First-principles data

Calculations on surface-bound Ir(CH₃C(O)CC(CH₃)O)(CO)₂ on iridium (111) with rev-vdW-DF2 yield a shortest bond from adsorbate Ir to surface Ir of 2.56 Å, a shortest bond from adsorbate C to surface Ir of 1.99 Å, a shortest bond from adsorbate O to surface Ir of 2.08 Å, a longest C-C bond length within the adsorbate of 1.52 Å, a Ir-O bond length within the adsorbate of 1.99 Å and a longest C-O bond length within the adsorbate of 1.38 Å.